Calculated properties

- keatite (SiO2) in P43212, neutral O vacancy (site 1 of 3), 36-atom cell, Si-rich: PBEsol defect formation energy 1.19 eV
- cadmium diarsenide in P4_12_12, neutral hydrogen interstitial (H_i), As-rich environment, 24 atoms per supercell: r²SCAN (remark: doubtful) defect formation energy 1.36 eV
- HfZrN2O in I4mm, neutral N vacancy, 25-atom cell, from the pure elements: r²SCAN (remark: doubtful) defect formation energy 4.39 eV
- Ca2Ni3CuSi2 (calcium nickel copper silicide) in P3m1, neutral nitrogen interstitial (N_i), 32-site supercell, all Δμ = 0 relative to the elemental phases: vdW-DF2 (remark: doubtful: it includes the strain energy of another functional's geometry) defect formation energy -0.11 eV
- Ca4MgAg3 intermetallic in P4/mmm, neutral vacancy on the silver sublattice (V_Ag) (site 3 of 3), 32-site supercell, all Δμ = 0 relative to the elemental phases: HSE06 (remark: doubtful: it includes the strain energy of another functional's geometry) defect formation energy 0.64 eV
- Sc4TiAl3 intermetallic in P4/mmm, neutral antisite titanium on the aluminum sublattice (Ti_Al) (site 1 of 3), 32-site supercell, all Δμ = 0 relative to the elemental phases: PBEsol defect formation energy 1.62 eV
- Ce5Fe2B6 (cerium iron boride) in R-3m, neutral vacancy on the cerium sublattice (V_Ce) (17-fold site), 52-site supercell, all Δμ = 0 relative to the elemental phases: optB86b-vdW (remark: doubtful: it includes the strain energy of another functional's geometry) defect formation energy 2.18 eV
- YRhPt intermetallic in Imma, neutral antisite platinum on the yttrium sublattice (Pt_Y), 36-site supercell, all Δμ = 0 relative to the elemental phases: HSE06 (remark: doubtful: it includes the strain energy of another functional's geometry) defect formation energy 1.33 eV